First-principles data

r²SCAN gives Al<sub>3</sub>B<sub>8</sub> in Pmmm, #47 an atomic volume of 9 Å³/atom.
r²SCAN+rVV10 predicts that CuAl<sub>3</sub>P<sub>2</sub>Se<sub>2</sub> in P-4m2, #115 has an atomic volume of 21 Å³/atom.